Simulation summary

transition-state theory on ωB97M-V//r2SCAN+rVV10 gives Mo(CO)6 adsorbed on a full inhibitor layer of HCOOH (bound by HCOOH + OH* → CHO2* + H2O; 4.1 per nm²), less one molecule per cell, on amorphous SiO2 with 4.1 OH/nm² (simulation cell cross-section 1.45 nm²) (remark: not checked against measurements; one patch of a glass that a learned potential made; the slab has a lower form; with estimated vibrations) an Arrhenius desorption activation energy of the intact molecule at 250 °C of 0.84 eV, a common logarithm of k_des in s⁻¹ for the molecularly adsorbed species leaving intact at 150 °C of 6.4, a common logarithm of k_des in s⁻¹ for the molecularly adsorbed species leaving intact at 250 °C of 8.3 and a common logarithm of k_des in s⁻¹ for the molecularly adsorbed species leaving intact at 350 °C of 9.6.

transition-state theory on HSE06-D3(BJ)//r2SCAN+rVV10 gives tetrakis(dimethylamido)hafnium adsorbed on a full inhibitor layer of (dimethylamino)trimethylsilane (bound by SiMe3(NMe2) + H* → SiC3H9* + C2H7N; 2.7 per nm²), less one molecule per cell, on amorphous MoO3 with 4.1 × 10¹⁴ OH/cm² (model of Mo native oxide) (simulation cell cross-section 1.46 nm²) (remark: not checked against measurements; one patch of a glass that a learned potential made; with estimated vibrations) an Arrhenius desorption activation energy of the intact molecule at 250 °C of 1.12 eV, a common logarithm of k_des in s⁻¹ for the molecularly adsorbed species leaving intact at 150 °C of 6.6, a common logarithm of k_des in s⁻¹ for the molecularly adsorbed species leaving intact at 250 °C of 9.1 and a common logarithm of k_des in s⁻¹ for the molecularly adsorbed species leaving intact at 350 °C of 10.9.